Computed values

At the LAK on r²SCAN geometries level, an O atom (bonded to 3 In and 1 Zn at 1.99 to 2.17 Å) in amorphous In-Ga-Zn oxide (In:Ga:Zn = 4:1:1) (defect-free, quenched sample 5) (remark: such values missed their lab check; a learned potential made the glass) shows a quadrupole coupling C_Q of ¹⁷O of -1.30 MHz.
At the r²SCAN level, an O atom (bonded to 3 In and 1 Ga; 2.99 Å from the defect) (the higher in coupling of 2 such) at an O vacancy (charge 0; the missing O was bonded to 3 In and 1 Ga; nearest metals In at 1.9 Å, In at 2.1 Å, In at 2.4 Å, Ga at 2.4 Å and Ga at 3.7 Å) in amorphous In-Ga-Zn oxide (In:Ga:Zn = 3:2:1) (remark: such values missed their lab check; a learned potential made the glass; it may ionize in a larger cell) shows a quadrupole coupling C_Q of ¹⁷O of 2.82 MHz and a field-gradient asymmetry η of 0.33.
At the LAK on r²SCAN geometries level, an O atom (bonded to 1 In, 2 Ga and 1 Zn; 3.28 Å from the defect) at an O vacancy (charge 0; the missing O was bonded to 2 In, 1 Ga and 1 Zn; nearest metals Zn at 1.7 Å, In at 2.1 Å, In at 2.1 Å, Ga at 2.5 Å and In at 3.3 Å) in amorphous In-Ga-Zn oxide (In:Ga:Zn = 1:2:1) (remark: such values missed their lab check; a learned potential made the glass) shows a quadrupole coupling C_Q of ¹⁷O of -2.01 MHz.
At the LAK on r²SCAN geometries level, an O atom (bonded to 4 Zn; 2.20 Å from the defect) at interstitial H (charge -1; as a hydroxyl; nearest metals Zn at 2.2 Å, Zn at 2.3 Å, Zn at 2.4 Å, Zn at 2.4 Å and Zn at 2.5 Å) in amorphous In-Zn oxide (In:Zn = 1:5) (remark: such values missed their lab check; a learned potential made the glass; metals trap two of the electrons, and in HSE06 such forms are almost never as stable as charge +1; includes a lasting rearrangement of the glass) shows a quadrupole coupling C_Q of ¹⁷O of -2.65 MHz.
According to LAK on r²SCAN geometries, an O atom (bonded to 3 In and 1 Zn at 2.04 to 2.16 Å) in amorphous InGaZnO_x (In/Ga/Zn molar ratio 3/1/1) (non-defective cell, melt-quench realization 7) (remark: such values missed their lab check; a learned potential made the glass) has a quadrupole coupling C_Q of ¹⁷O of 2.58 MHz.
At the HSE06 on r²SCAN geometries level, an O atom (bonded to 3 In and 1 Zn; 2.65 Å from the defect) at an O vacancy (charge 0; the missing O was bonded to 2 In and 2 Zn; nearest metals Zn at 1.4 Å, In at 1.8 Å, Zn at 1.9 Å, In at 2.5 Å and In at 3.5 Å) in amorphous In-Ga-Zn oxide (In:Ga:Zn = 2:1:3) (remark: such values missed their lab check; a learned potential made the glass) shows a quadrupole coupling C_Q of ¹⁷O of 1.09 MHz.
At the HSE06 on r²SCAN geometries level, an O atom (bonded to 4 In; 3.17 Å from the defect) at interstitial H (charge -1; as a hydroxyl; nearest metals In at 2.3 Å, In at 2.4 Å, In at 2.7 Å, In at 2.9 Å and In at 2.9 Å) in In-Ga-O in the amorphous phase (In:Ga at. ratio 3:1) (remark: such values missed their lab check; a learned potential made the glass; metals trap two of the electrons, and in HSE06 such forms are almost never as stable as charge +1) shows a quadrupole coupling C_Q of ¹⁷O of 1.89 MHz.
According to LAK on r²SCAN geometries, an O atom (bonded to 1 In and 2 Ga at 1.83 to 2.05 Å) in amorphous In-Ga oxide (In:Ga = 1:2) (defect-free, quenched sample 6) (remark: such values missed their lab check; a learned potential made the glass) has a quadrupole coupling C_Q of ¹⁷O of 5.29 MHz.
At the LAK on r²SCAN geometries level, an O atom (bonded to 1 In, 2 Ga and 1 Zn; to 2 Ga and 1 Zn without the defect; 3.17 Å from the defect) at an O vacancy holding one H (charge -1; as H on metal; the missing O was bonded to 2 In and 1 Zn; nearest metals In at 1.5 Å, In at 1.8 Å, Zn at 2.1 Å, Ga at 3.3 Å and Zn at 3.5 Å) in amorphous InGaZnO4 of low density (5.24 g/cm³) (remark: such values missed their lab check; a learned potential made the glass; it may ionize in a larger cell; metals trap two of the electrons, and in HSE06 such forms are almost never as stable as charge +1) shows a quadrupole coupling C_Q of ¹⁷O of 3.62 MHz.
At the r²SCAN with semicore states level, an O atom (bonded to 3 Ga at 1.80 to 2.01 Å) in In-Ga-O in the amorphous phase (In:Ga at. ratio 1:5) (non-defective cell, melt-quench realization 5) (remark: such values missed their lab check; a learned potential made the glass) shows a quadrupole coupling C_Q of ¹⁷O of 5.47 MHz.
At the r²SCAN level, an O atom (bonded to 2 In and 1 Ga; 3.86 Å from the defect) at an O vacancy (charge 0; the missing O was bonded to 2 In and 2 Zn; nearest metals In at 1.7 Å, Zn at 1.7 Å, In at 2.4 Å, Zn at 2.7 Å and Zn at 3.1 Å) in amorphous InGaZnO_x (In/Ga/Zn molar ratio 5/1/6) (remark: such values missed their lab check; a learned potential made the glass) shows a quadrupole coupling C_Q of ¹⁷O of 4.07 MHz and a field-gradient asymmetry η of 0.70.
According to r²SCAN with semicore states, an O atom (bonded to 1 In and 2 Zn at 1.91 to 2.30 Å) in In-Zn-O in the amorphous phase (In:Zn at. ratio 2:1) (non-defective cell, melt-quench realization 5) (remark: such values missed their lab check; a learned potential made the glass) has a quadrupole coupling C_Q of ¹⁷O of 4.50 MHz.
According to r²SCAN, an O atom (bonded to 4 Zn; 3.93 Å from the defect) at interstitial H (charge +1; as a hydroxyl; nearest metals Zn at 2.4 Å, Zn at 2.5 Å, Zn at 2.7 Å, In at 2.8 Å and Zn at 3.0 Å) in In-Zn-O in the amorphous phase (In:Zn at. ratio 1:3) (remark: such values missed their lab check; a learned potential made the glass; the sign means little, as η is near 1) has a quadrupole coupling C_Q of ¹⁷O of -2.07 MHz and a field-gradient asymmetry η of 0.95.
According to LAK on r²SCAN geometries, an O atom (bonded to 3 Ga at 1.85 to 2.16 Å) in amorphous InGaZnO_x (In/Ga/Zn molar ratio 1/4/1) (non-defective cell, melt-quench realization 5) (remark: such values missed their lab check; a learned potential made the glass) has a quadrupole coupling C_Q of ¹⁷O of -5.69 MHz.
According to LAK on r²SCAN geometries, an O atom (bonded to 4 In; to 4 In and 1 Ga without the defect; 3.59 Å from the defect) at interstitial H (charge +1; as a hydroxyl; nearest metals In at 2.5 Å, In at 2.5 Å, In at 2.6 Å, In at 2.9 Å and Ga at 3.0 Å) in In-Ga-O in the amorphous phase (In:Ga at. ratio 2:1) (remark: such values missed their lab check; a learned potential made the glass; the sign means little, as η is near 1) has a quadrupole coupling C_Q of ¹⁷O of 1.56 MHz.
According to LAK on r²SCAN geometries, an O atom (bonded to 1 In and 3 Zn at 1.93 to 2.20 Å) in In-Zn-O in the amorphous phase (In:Zn at. ratio 1:2) (non-defective cell, melt-quench realization 7) (remark: such values missed their lab check; a learned potential made the glass) has a quadrupole coupling C_Q of ¹⁷O of 1.07 MHz.
According to r²SCAN with semicore states, an O atom (bonded to 2 Ga and 2 Zn at 1.88 to 2.06 Å) in Ga-Zn-O in the amorphous phase (Ga:Zn at. ratio 1:1) (non-defective cell, melt-quench realization 3) (remark: such values missed their lab check; a learned potential made the glass; the sign means little, as η is near 1) has a quadrupole coupling C_Q of ¹⁷O of 3.15 MHz.
At the LAK on r²SCAN geometries level, an O atom (bonded to 3 Ga; to 3 Ga and 1 Zn without the defect; 2.77 Å from the defect) at an O vacancy with one H 3.9 Å away (charge +1; as H on metal; the missing O was bonded to 3 Ga; the metals nearest to the vacant site are Ga at 1.8 Å, Ga at 2.1 Å, Ga at 2.4 Å, Ga at 2.9 Å and Ga at 3.2 Å) in amorphous Ga-Zn oxide (Ga:Zn = 5:1) (remark: such values missed their lab check; a learned potential made the glass) shows a quadrupole coupling C_Q of ¹⁷O of 3.99 MHz.
At the LAK on r²SCAN geometries level, an O atom (bonded to 1 Ga and 2 Zn at 1.80 to 1.91 Å) in amorphous InGaZnO_x (In/Ga/Zn molar ratio 2/3/1) (non-defective cell, melt-quench realization 4) (remark: such values missed their lab check; a learned potential made the glass) shows a quadrupole coupling C_Q of ¹⁷O of 4.25 MHz.
According to HSE06 on r²SCAN geometries, an O atom (bonded to 3 Ga; 2.63 Å from the defect) at an O vacancy with one H 3.6 Å away (charge -1; as H on metal; the missing O was bonded to 2 Ga and 1 Zn; the metals nearest to the vacant site are Ga at 1.5 Å, Ga at 1.6 Å, Zn at 2.1 Å, Ga at 3.2 Å and Ga at 3.2 Å) in Ga-Zn-O in the amorphous phase (Ga:Zn at. ratio 2:1) (remark: such values missed their lab check; a learned potential made the glass; metals trap two of the electrons; includes a lasting rearrangement of the glass) has a quadrupole coupling C_Q of ¹⁷O of 5.11 MHz.
At the LAK on r²SCAN geometries level, an O atom (bonded to 2 In and 2 Zn; 3.03 Å from the defect) at an O vacancy with one H 3.2 Å away (charge -1; as H on metal; the missing O was bonded to 1 In, 1 Ga and 2 Zn; the metals nearest to the vacant site are Ga at 1.5 Å, In at 1.9 Å, Zn at 2.2 Å, In at 3.0 Å and In at 3.6 Å) in amorphous InGaZnO_x (In/Ga/Zn molar ratio 2/1/2) (remark: such values missed their lab check; a learned potential made the glass; metals trap two of the electrons, and in HSE06 such forms are almost never as stable as charge +1) shows a quadrupole coupling C_Q of ¹⁷O of -2.23 MHz.
According to LAK on r²SCAN geometries, an O atom (bonded to 1 Ga and 3 Zn; 3.75 Å from the defect) at interstitial H (charge +1; as a hydroxyl; nearest metals Ga at 2.5 Å, Zn at 2.6 Å, In at 3.0 Å, Zn at 3.0 Å and Zn at 3.1 Å) in amorphous InGaZnO_x (In/Ga/Zn molar ratio 1/3/6) (remark: such values missed their lab check; a learned potential made the glass) has a quadrupole coupling C_Q of ¹⁷O of -1.93 MHz.
According to LAK on r²SCAN geometries, an O atom (bonded to 1 Ga and 2 Zn at 1.81 to 1.99 Å) in amorphous Ga-Zn oxide (Ga:Zn = 1:5) (defect-free, quenched sample 6) (remark: such values missed their lab check; a learned potential made the glass) has a quadrupole coupling C_Q of ¹⁷O of 4.95 MHz.
According to LAK on r²SCAN geometries, an O atom (bonded to 4 In at 2.10 to 2.27 Å) in In-Zn-O in the amorphous phase (In:Zn at. ratio 5:1) (non-defective cell, melt-quench realization 7) (remark: such values missed their lab check; a learned potential made the glass) has a quadrupole coupling C_Q of ¹⁷O of 1.81 MHz.
According to HSE06 on r²SCAN geometries, an O atom (bonded to 3 Ga; 3.01 Å from the defect) at an O vacancy (charge 0; the missing O was bonded to 1 Ga and 2 Zn; nearest metals Zn at 1.3 Å, Ga at 1.6 Å, Zn at 1.7 Å, Zn at 3.4 Å and Ga at 3.5 Å) in amorphous Ga-Zn oxide (Ga:Zn = 1:2) (remark: such values missed their lab check; a learned potential made the glass) has a quadrupole coupling C_Q of ¹⁷O of 6.04 MHz.
At the r²SCAN level, an O atom (bonded to 3 Ga; 2.77 Å from the defect) at an O vacancy with one H 2.1 Å away (charge -1; as H on metal; the missing O was bonded to 3 Ga; the metals nearest to the vacant site are Ga at 1.4 Å, Ga at 1.6 Å, Ga at 2.2 Å, Ga at 3.2 Å and Ga at 3.6 Å) in Ga2O3 in the amorphous state (remark: such values missed their lab check; a learned potential made the glass; metals trap two of the electrons; the sign means little, as η is near 1) shows a quadrupole coupling C_Q of ¹⁷O of 5.60 MHz and a field-gradient asymmetry η of 0.99.
At the LAK on r²SCAN geometries level, an O atom (bonded to 4 In; 2.65 Å from the defect) at interstitial H (charge -1; as H on metal; nearest metals In at 1.9 Å, In at 2.0 Å, In at 2.8 Å, In at 3.0 Å and In at 3.3 Å) in In2O3 in the amorphous state (remark: such values missed their lab check; a learned potential made the glass; usually not the lowest form at this charge) shows a quadrupole coupling C_Q of ¹⁷O of 2.37 MHz.
At the r²SCAN level, an O atom (bonded to 3 In and 1 Ga; 3.16 Å from the defect) at interstitial H (charge -1; as H on metal; nearest metals In at 1.8 Å, In at 1.9 Å, Zn at 2.7 Å, Zn at 3.0 Å and In at 3.2 Å) in amorphous InGaZnO_x (In/Ga/Zn molar ratio 2/1/1) (remark: such values missed their lab check; a learned potential made the glass; usually not the lowest form at this charge) shows a quadrupole coupling C_Q of ¹⁷O of 4.09 MHz and a field-gradient asymmetry η of 0.65.